DFT results

r2SCAN+rVV10 predicts that the reaction O-H* + SnCl4 → O-SnCl3* + HCl (first ligand exchange) on hydroxylated bixbyite In2O3(111), with 3.4 bridging OH per nm² (1.78 nm² cell) has a length of the new Sn-O bond in the product of 2.05 Å.